Within PBEsol, hexagonal SrZnSi (space group P6̄m2) is found to have an atomic volume of 23.2 Å³/atom.
Substitutional antimony on the tin site (SbSn) in orthorhombic TiNbZnSn (space group Pmmm) (1 in 8) was studied in HSE06 (remark: doubtful: it includes the strain energy of another functional's geometry), where its substitutional energy equals -0.03 eV.
Within r2SCAN, hexagonal Ta₂Fe₃Sn (space group P6₃/mmc) is found to have a near-Fermi-level density of states (DOS, window half-width ≈ 0.4 eV) of 0.769 states/eV per atom, a DOS spin polarization near EF of 41.90 % and a highest spin moment of any atom of 2.382 μ_B.
Within r2SCAN+rVV10, a 2D slab of triclinic CoSb₂F₁₂ (space group P1̄) (2 layers) is found to have an electron affinity χ of 6.37 eV.
monoclinic GeBiSbSe₄ (space group Pm) was studied in HSE03, where its calculated band-gap energy equals 0.36 eV.
monoclinic Zr₃Pd₃NiAs₄ (space group Pm) was studied in HSE06, where its near-Fermi-level density of states (DOS, window half-width ≈ 0.4 eV) equals 0.165 states/eV per atom.
Within r2SCAN, a neutral N vacancy (site 2 of 2) in Ti8CN3 (space group P-4m2) (24-atom cell) is found to have a near-Fermi-level density of states (DOS, window half-width ≈ 0.4 eV) of 0.651 states/eV per atom.
Within r2SCAN, monoclinic ordered K₂Na₀.₅Li₀.₅P (space group C2/m) is found to have an atomic volume of 28.9 Å³/atom.
Substitutional bromine on the boron site (BrB) in AlB2-type NbB₂ (25% Br) was studied in HSE06, where its near-Fermi-level density of states (DOS, window half-width ≈ 0.4 eV) equals 0.388 states/eV per atom.
Within PBEsol, tetragonal Gd₂Pd₂In (space group P4/mbm) is found to have a net magnetic moment μ of 2.84 μB/atom.
triclinic Na₄NiTeO₆ (space group P1̄) was studied in r2SCANh, where its calculated largest Eg near the Fermi energy equals 3.479 eV, its calculated electronic gap between occupied and empty levels equals 3.479 eV and its highest spin moment of any atom equals 1.694 μ_B.
A neutral strontium self-interstitial (Srᵢ) in monoclinic SrSe₂ (space group C2/c) (24-atom cell) was studied in MVS, where its calculated largest Eg near the Fermi energy equals 0.238 eV and its calculated electronic gap between occupied and empty levels equals 0.000 eV.